Computed values

Compound & Symmetry & Method & Remark & Electron effective mass [m_e] \\
\hline
monoclinic Be$_{2}$Cs$_{2}$Br$_{5}$Cl & Cm & PBEsol+D3(BJ) & - & 0.36 \\
rhombohedral ZnMg$_{4}$S$_{2}$Te$_{3}$ & R3m & r²SCAN & - & 0.21 \\
cubic NaKRbSb & F$\bar{4}$3m & r²SCAN & - & 0.14 \\
tetragonal ordered Sc$_{0.5}$In$_{0.5}$N & P4/nmm & r²SCAN & - & 0.35 \\
monoclinic ZnCdSi$_{2}$Sb$_{2}$P$_{2}$ & C2 & SCAN+rVV10 & - & 0.18 \\
tetragonal SnCaAs$_{2}$ & I$\bar{4}$2d & r²SCAN & - & 0.19 \\
NaSrSb & F-43m & rMGGAC & - & 0.64 \\
Al4PBiSb2 & P-4m2 & r²SCAN & - & 0.15 \\
monoclinic ThCaI$_{6}$ & C2/m & r2SCAN+D4 & - & 1.12 \\
tetragonal TaScSr$_{2}$O$_{6}$ & P4/mmm & PBEsol & - & 0.57 \\
rhombohedral Al$_{5}$PAs$_{3}$Sb & R3m & PBEsol & - & 0.33 \\
MgGaBi & F-43m & mBJ & - & 0.16 \\
monoclinic Mo$_{3}$S$_{2}$Se$_{3}$Te & Cm & r2SCAN+D3(BJ) & doubtful & 0.62 \\
rhombohedral Al$_{3}$Ga$_{4}$NAs$_{6}$ & R3m & HSE06 & - & 0.11 \\
cubic Ca$_{6}$GeO$_{8}$ & Fm$\bar{3}$m & PBEsol & - & 0.41 \\
tetragonal Ga$_{2}$RbCsO$_{4}$ & I$\bar{4}$ & LDA & - & 0.34 \\
monoclinic Al$_{2}$Si$_{2}$AsP & Cm & r2SCAN+D3(BJ) & doubtful & 0.34 \\
rhombohedral PbBaSSe & R3m & HSE06 & - & 0.27 \\
Rb2Li2ThO4 & C2/m & rMS-RPBEl & - & 0.49 \\
Sr2Ca2AsS2Cl & Imm2 & WC & doubtful & 0.39 \\
orthorhombic BaTeI & Immm & LDA & - & 0.40 \\
Zr4PdPt3Ge4 & P-43m & OFR2 & - & 0.96 \\
trigonal AlYPAs & P3m1 & LDA & doubtful & 0.15 \\
tetragonal BiAlCa$_{2}$O$_{6}$ & I4/m & AK13 & - & 0.49 \\
rhombohedral Bi$_{2}$BaS$_{4}$ & R$\bar{3}$m & r2SCAN+rVV10 & - & 0.33 \\
tetragonal PtPdS$_{2}$ & I4$_{1}$22 & mBJ & - & 0.90 \\
tetragonal GaInNa$_{2}$S$_{4}$ & I$\bar{4}$ & r²SCAN & - & 0.31 \\
rhombohedral TlLiKSb & R3m & WC & doubtful: the gap is so narrow that the bands may be inverted & 0.27 \\
Ge2NiCl6 & P-3 & r2SCAN+rVV10 & - & 2.64 \\
cubic HfZn$_{6}$O$_{8}$ & Fm$\bar{3}$m & LDA & - & 0.21 \\
orthorhombic BiCaBa$_{3}$Te$_{2}$Br & Immm & r²SCAN & doubtful & 0.39 \\
monoclinic Li$_{2}$KCsO$_{2}$ & Cm & r2SCAN+D3(BJ) & - & 0.49 \\